Computed values

crystal, space group, theory, result, expt.
CaAl2O4, P21/m, r²SCAN+rVV10, E_f -3.4 eV/atom, "CaAl2O4 (orthorhombic): formation enthalpy -2326 kJ/mol, or -3.444 eV/atom"
CuAu-I ordered In0.5Ga0.5As, -, r²SCAN+rVV10 with independent particles and HSE06's gap, difference in optical absorption threshold between polarizations 0.21 eV; IPA optical dielectric constant 11.48; photovoltaic efficiency limit for an absorber thickness of 500 nm 21.4 %; absorption coefficient at 589 nm 8.23 per μm, -
S2Te4Zr3, C2/m, HSE06, calculated band gap Eg 0.0 eV, -
Bi2Pd2Sr, P21/m, r2SCAN, ρ 9.34 g cm⁻³; energy relative to competing phases -21 meV atom⁻¹; cohesive energy 3.55 eV/atom; total density of states (TDOS) at EF 0.42 per eV per atom, -